{"compound": "HfGe2Si3N8", "space_group": "R-3m", "method": "PBEsol", "electron band mass [m₀]": 0.27}
{"compound": "Ca2SrHf2O7", "space_group": "I4/mmm", "method": "PBEsol", "electron band mass [m₀]": 0.49}
{"compound": "Ga7P6Sb", "space_group": "R3m", "method": "r²SCAN+D4", "remark": "doubtful: the gap is so narrow that the bands may be inverted", "electron band mass [m₀]": 0.21}
{"compound": "NbGaBa2O6", "space_group": "Fm-3m", "method": "r2SCAN", "remark": "doubtful", "electron band mass [m₀]": 1.73}